First-principles data

Compound; Symmetry; Case; Theory; Remark; Ionization potential (IP) [eV]; measured
Sc5AlN6 (100) surface; C2/m; thickness t = 13.2 Å; HSE06+D3(BJ); -; 3.82; -
Bi2Sb2SeTe5; -; sheet; PBE0@PBE; doubtful; 5.71; -
GaAl2P3 (11-20) surface; P3m1; thickness t = 7.7 Å; HSE06; -; 6.13; -
Na3ScCl6; P21/c; (010) surface, 3.6 Å film; RPBE; -; 6.29; -
Rh2O3(II)-type indium oxide (010) surface; -; thickness t = 11.0 Å; PBEsol; -; 6.45; In2O3 (Ia-3): ionisation energy = 8.15 eV
molybdenum diselenide; -; phosphorus substituting for selenium in a sheet, 1 out of 24; HSEsol; -; 5.75; -
yttrium niobate (001) surface; P2/c; thickness t = 7.9 Å; PBE; -; 7.00; -
AlSb; F-43m; (110) surface, 10.9 Å film; PBEsol; -; 4.87; ionisation energy = 5.22 eV (single crystal, (110) face, 2e+17 carriers per cm³, 300 K, p-type, photoemission threshold)